| Formula | Case | Functional | Remark | Lower limit of log_10[R_uptake(Cu(111))/R_uptake(HfO2)] at 250 °C | Lower limit of log_10[R_uptake(Cu(111))/R_uptake(HfO2)] at 400 °C | Lower limit of log_10[R_uptake(Cu(111))/R_uptake(HfO2)] at 550 °C | Upper limit of log10(R_Cu(111)/R_HfO2) for uptake at 250 °C | Upper limit of log10(R_Cu(111)/R_HfO2) for uptake at 400 °C | Upper limit of log10(R_Cu(111)/R_HfO2) for uptake at 550 °C |
|---|---|---|---|---|---|---|---|---|---|
| clean (111) surface of copper in comparison with amorphous HfO2 bearing 6.7 OH per square nanometer | initial uptake of MoO2Cl2 after the inhibitor pyridine (100 Pa; a full layer wherever it stays), P_prec = 10 Pa | transition-state theory on rev-vdW-DF2//r2SCAN+rVV10 (no better than guessing on published processes) | this method missed its lab check on sticking probabilities; first steps on ideal surfaces, not a film's selectivity; one patch of a glass that a learned potential made; the limits are for a further step that takes 1 s or no time; this approach missed its lab check on selectivity | -6.0 | -8.4 | -9.5 | 0.0 | -0.1 | -0.1 |